First-principles data

r2SCAN gives a (110)-oriented surface of YWN$_{2}$ (Pnma) a work function φ of 3.43 eV.
r2SCAN gives a (101)-oriented surface of TiAuGa$_{2}$ (P4/mmm) a work function φ of 4.35 eV.
r2SCAN predicts that a (33-2)-oriented surface of Fe$_{8}$Ni (C2/m) has a work function φ of 4.13 eV.
LDA predicts that a (10-11)-oriented surface of NiAs-type PdTe has a work function φ of 4.86 eV.
r2SCAN predicts that a (10-12)-oriented surface of Zr$_{5}$CuSn$_{3}$ (P6$_{3}$/mcm) has a work function φ of 4.01 eV.
r²SCAN+rVV10 gives a (10-14)-oriented surface of ScTiN$_{2}$ (R-3m) a work function φ of 2.50 eV.
r2SCAN predicts that the (001) surface of YCo9Si4 (I4/mcm) has a work function φ of 3.74 eV.
PBEsol predicts that the (102) surface of Sr5Sn2Bi (I4/mcm) has a work function φ of 2.93 eV.